Simulation summary

rev-vdW-DF2//r²SCAN+rVV10 run on clean TiN(100), reaction MoO2(acac)2 → C10H13MoO6* + H* (by C-H scission, on the surface's metal atoms; MoO2(acac)2 = bis(acetylacetonato)dioxomolybdenum) at a full inhibitor layer of butanethiol (bound by BuSH → C4H9S* + ½ H2; 5.6 per nm²), 1.78 nm² supercell (remark: not checked against measurements; from a constrained structure, not a true saddle; the reference layer relaxed to a lower form) finished: apparent activation energy relative to the separated reactants = 3.83 eV, change in transition-state energy due to the inhibitor (inhibited − uninhibited, most favorable site on each) = 7.22 eV
HSE06-D3(BJ)//r²SCAN+rVV10 run on bare a-HfO2, reaction Ru(EtCp)2 → Ru(EtCp)* + EtCp* (Ru(EtCp)2 = bis(ethylcyclopentadienyl)ruthenium), 1.19 nm² supercell (remark: r2SCAN+rVV10 missed its lab check on barriers; a lower path may exist; crowded by its periodic images; one patch of a glass that a learned potential made) finished: transition-state energy relative to the adsorbed state = 2.51 eV
transition-state theory on rev-vdW-DF2//r²SCAN+rVV10 run on a-MoO3 with 4.1 OH/nm² (Mo native oxide model), dicarbonyl(methylcyclopentadienyl)(nitrosyl)molybdenum adsorbed, 1.46 nm² supercell (remark: not checked against measurements; one patch of a glass that a learned potential made) finished: activation energy of non-dissociative desorption at 250 °C (Arrhenius) = 0.83 eV, log10 of the first-order rate constant for molecular desorption in s⁻¹ at 150 °C = 8.5, log10 of the first-order rate constant for molecular desorption in s⁻¹ at 250 °C = 10.4, log10 of the first-order rate constant for molecular desorption in s⁻¹ at 350 °C = 11.7, log10 of the first-order rate constant for molecular desorption in s⁻¹ at 450 °C = 12.6
transition-state theory on optB88-vdW//r²SCAN+rVV10 run on methylated amorphous SiO2 with 2.8 Si-CH3/nm² and 1.4 OH/nm² (model of SiOCH), reaction O-H* + SiH(NMe2)3 → O-SiH(NMe2)2* + HNMe2 (SiH(NMe2)3 = tris(dimethylamino)silane) at a full inhibitor layer of (dimethylamino)trimethylsilane (bound by SiMe3(NMe2) + H* → SiC3H9* + C2H7N; 0.7 per nm²), 1.45 nm² surface unit cell, gas-phase pressure of 10 Pa (remark: not checked against measurements; one patch of a glass that a learned potential made; the slab may have a lower form; with estimated vibrations) finished: log10(r_net / s⁻¹) per site at 150 °C, competing reactions neglected = -17.1, log10(r_net / s⁻¹) per site at 250 °C, competing reactions neglected = -14.5, log10(r_net / s⁻¹) per site at 350 °C, competing reactions neglected = -12.6
transition-state theory on rev-vdW-DF2//r²SCAN+rVV10 run on bare NiAl(110), reaction [C4H9S]* + HfCl4 → Cl* + [C4H9S]HfCl3 at a full inhibitor layer of butanethiol (bound by BuSH → C4H9S* + ½ H2; 6.5 per nm²), 0.92 nm² cell, gas at 10 Pa (remark: not checked against measurements; a higher saddle may lie on the way; an inhibitor lifts off the surface, over an unknown barrier; an unconfirmed saddle; the separated products may be too high; with estimated vibrations) finished: log10(r_net / s⁻¹) per site at 150 °C, competing reactions neglected = -14.2, log10(r_net / s⁻¹) per site at 250 °C, competing reactions neglected = -11.5, log10(r_net / s⁻¹) per site at 350 °C, competing reactions neglected = -9.7
transition-state theory on optB88-vdW//r²SCAN+rVV10 run on bare Mo(110) slab, reaction MoF6 → MoF4* + F* + F* at a full inhibitor layer of butylphosphonic acid (bound by BuPO3H2 → PC4H10O3* + ½ H2; 5.9 per nm²), less one molecule per cell,, 1.54 nm² surface unit cell, gas-phase pressure of 10 Pa (remark: not checked against measurements; each molecule is taken to wait as the bound ion; from a constrained structure, not a true saddle; its electronic state is in doubt; other bonds change too; the adsorbed precursor is ionized, so this holds only at about one per cell; the reference layer relaxed to a lower form; the top may be a constrained point on the way into the layer; with estimated vibrations) finished: decadic logarithm of the rate coefficient in s⁻¹ for reaction out of the adsorbed state at 400 °C = -12.0
r²SCAN+rVV10 run on bare C54-phase TiSi2(001), reaction C5H4N* + H2 → pyridine + H* at a full inhibitor layer of pyridine (bound by pyridine → C5H4N* + H*; 3.8 per nm²), 1.57 nm² supercell (remark: this method missed its lab check on layers' densities and losses; a higher saddle may lie on the way; other bonds change too; the slab has a lower form) finished: transition-state energy relative to the adsorbed state = 1.33 eV, apparent activation energy relative to the separated reactants = 1.19 eV
transition-state theory on r²SCAN+rVV10 run on bare W(110) slab, reaction HfI4 → HfI3* + I* at a full inhibitor layer of aniline (bound by aniline → C6H6N* + ½ H2; 2.7 per nm²), less one molecule per cell,, 1.48 nm² surface unit cell, gas-phase pressure of 10 Pa (remark: not checked against measurements; other bonds change too; with estimated vibrations) finished: log10 of the reverse rate constant in s⁻¹ at 250 °C = -2.2
transition-state theory on optB88-vdW//r²SCAN+rVV10 run on Si(110), with one H on each top Si atom, (cyclopentadienyl)tris(dimethylamido)hafnium adsorbed, 1.25 nm² cell, gas at 10 Pa (remark: not checked against measurements) finished: log10 θeq of the intact molecule at 250 °C, neglecting reactions = -8.0
transition-state theory on HSE06-D3(BJ)//r²SCAN+rVV10 run on a-WO3 with 4.1 OH/nm² (W native oxide model), reaction Mo(cht)(CO)3 → C10H7MoO3* + H* (by C-H scission; Mo(cht)(CO)3 = tricarbonyl(cycloheptatriene)molybdenum), 1.46 nm² surface unit cell, gas-phase pressure of 10 Pa (remark: r2SCAN+rVV10 missed its lab check on sticking probabilities; a higher saddle may lie on the way; an unconfirmed saddle; an upper limit; one patch of a glass that a learned potential made; other bonds change too; the product can fall back, so it assumes a further step that takes 1 s; with estimated vibrations) finished: log10(r_net / s⁻¹) per site at 150 °C, competing reactions neglected = -19.3, log10(r_net / s⁻¹) per site at 250 °C, competing reactions neglected = -18.6, log10(r_net / s⁻¹) per site at 350 °C, competing reactions neglected = -18.1, log10(r_net / s⁻¹) per site at 450 °C, competing reactions neglected = -17.7
transition-state theory on optB88-vdW//r²SCAN+rVV10 (no better than guessing on published processes) run on bare Ru(0001) versus hydroxylated rutile SnO2(110), with 4.7 terminal OH and 4.7 bridging OH per nm², initial uptake of RuO4 with no inhibitor, 10 Pa precursor partial pressure (remark: r2SCAN+rVV10 missed its lab check on sticking probabilities; first steps on ideal surfaces, not a film's selectivity; the limits are for a further step that takes 1 s or no time; this approach missed its lab check on selectivity; uptake on Ru(0001) may be too high) finished: log10 uptake-rate ratio, Ru(0001) over SnO2, at 150 °C (lower bound) = 12.3, log10 uptake-rate ratio, Ru(0001) over SnO2, at 250 °C (lower bound) = 10.8, log10 uptake-rate ratio, Ru(0001) over SnO2, at 350 °C (lower bound) = 9.8, upper bound for the uptake rate on Ru(0001) relative to that on SnO2, as log10, at 150 °C = 24.9, upper bound for the uptake rate on Ru(0001) relative to that on SnO2, as log10, at 250 °C = 23.4, upper bound for the uptake rate on Ru(0001) relative to that on SnO2, as log10, at 350 °C = 22.3
RPBE//r²SCAN+rVV10 run on bare Ta(110) slab, reaction Ru(EtCp)2 → Ru(EtCp)* + EtCp* (Ru(EtCp)2 = bis(ethylcyclopentadienyl)ruthenium), 1.23 nm² supercell (remark: r2SCAN+rVV10 missed its lab check on barriers; a higher saddle may lie on the way; the adsorbed molecule has a nearly broken bond) finished: transition-state energy relative to the adsorbed state = 0.48 eV